crystal  space group  case  method  remark  result
hexagonal LiIr  P-6m2, No. 187  -  OFR2  -  density of states within about 0.2 eV of the Fermi level 0.643 states/eV per atom; Drude plasma energy (mean over directions) 7.131 eV; Drude plasma energy (in the basal plane) 8.726 eV; Drude plasma energy (along c) 0.500 eV; resistivity times mean free path, ρλ (mean over directions) 7.908 10⁻¹⁶ Ω m²; resistivity times mean free path, ρλ (in the basal plane) 5.288 10⁻¹⁶ Ω m²
monoclinic tungsten telluride  C2/m, No. 12  -  r2SCAN+rVV10  -  density of states within about 0.2 eV of the Fermi level 0.177 states/eV per atom; energy relative to the R3m structure -34.20 meV/atom
rhombohedral Sn2Si7C  R3m, No. 160  -  OFR2  -  density of states within about 0.2 eV of the Fermi level 0.098 states/eV per atom
Fe5Ni  P4/mmm  +3% uniaxial strain along [001]  DFT (r2SCAN)  not the ground state  density of states within about 0.2 eV of the Fermi level 0.640 states/eV per atom; spin polarisation near the Fermi level -58.23 %; largest spin moment on one atom 2.897 μB; energy relative to the unstrained cell 6.158 meV/atom; uniaxial stress, positive in tension 6.141 GPa
orthorhombic Ta5Mo3  Pmm2, No. 25  -  r2SCAN+SOC  -  density of states within about 0.2 eV of the Fermi level 0.834 states/eV per atom
rhombohedral InAlPSb  R3m, No. 160  lattice parameters set to GaAlPSb values  PBEsol+D3+SOC  -  density of states within about 0.2 eV of the Fermi level 0.114 states/eV per atom
tetragonal HfTiTaN3  I4mm, No. 107  -  WC  -  density of states within about 0.2 eV of the Fermi level 0.349 states/eV per atom
Ni3Sn4  C2/m  +1.2% shear strain between [010] and [100]  BLYP  -  density of states within about 0.2 eV of the Fermi level 0.426 states/eV per atom
monoclinic Ti3Ge5As  C2, No. 5  -  DFT (LDA)  -  density of states within about 0.2 eV of the Fermi level 0.359 states/eV per atom
orthorhombic PdPtSi2  Pmn21, No. 31  lattice parameters set to CoPtSi2 values  vdW-DF-cx  -  density of states within about 0.2 eV of the Fermi level 0.252 states/eV per atom
orthorhombic TiAgInSn  Pmmm, No. 47  -  WC  -  density of states within about 0.2 eV of the Fermi level 0.523 states/eV per atom; mean Fermi velocity 4.350 10⁵ m/s
ScPdGa  P-6m2  -  BLYP  -  density of states within about 0.2 eV of the Fermi level 0.640 states/eV per atom; mean Fermi velocity 4.177 10⁵ m/s
tetragonal TaRhNiLi  I-4m2, No. 119  lattice parameters set to TaRhNiCu values  DFT (PBEsol)  -  density of states within about 0.2 eV of the Fermi level 0.550 states/eV per atom; mean Fermi velocity 4.224 10⁵ m/s; largest spin moment on one atom 0.000 μB
orthorhombic SrNiPtZn2  Cmcm, No. 63  -  hybrid DFT (HSE06)  doubtful  density of states within about 0.2 eV of the Fermi level 0.233 states/eV per atom
Sc3CoAu2  P4/mmm  on the lattice of Sc3CoPd2  hybrid DFT (HSE06)  -  density of states within about 0.2 eV of the Fermi level 0.511 states/eV per atom
rhombohedral BaAg2Al  R-3m, No. 166  lattice parameters set to BaCu2Al values  DFT (r2SCAN)  -  density of states within about 0.2 eV of the Fermi level 0.463 states/eV per atom; mean Fermi velocity 6.721 10⁵ m/s; Drude plasma energy (mean over directions) 5.667 eV; Drude plasma energy (in the basal plane) 6.652 eV; Drude plasma energy (along c) 2.798 eV; resistivity times mean free path, ρλ (mean over directions) 13.41 10⁻¹⁶ Ω m²